crystal  space group  case  theory  remark  isotropic ¹⁰³Rh hyperfine coupling a [MHz]  anisotropic ¹⁰³Rh hyperfine constant b (A∥ = a + 2b) [MHz]
HfZrO4  Pc  Rh on Hf's site, polar orthorhombic phase, Hf and Zr in alternate (001) planes, charge +1, spin 1, about C1 symmetry, nucleus: Rh with 6 O at 1.80 to 2.07 Å, part of the defect and with the most spin  r2SCAN on HSE06 geometries  transition-metal guests' couplings missed their lab check; the orbital term is left out, and may be large  34.7  -9.38
m-HfO2  -  Rh dopant on a Hf site, charge 0, spin 1/2, about C1 symmetry, nucleus: Rh with 6 O at 1.91 to 2.17 Å, part of the defect and with the most spin  r2SCAN on HSE06 geometries  transition-metal guests' couplings missed their lab check; the orbital term is left out, and may be large  42.1  17.6